{"compound": "Ti3Nb2Mn5", "space_group": "C2/m", "method": "r2SCAN", "E_form [eV/atom]": -0.07}
{"compound": "CoFe8Rh6Ru", "space_group": "#221", "system": "(110)-oriented surface", "method": "r2SCAN", "surface energy [J/m2]": 2.24}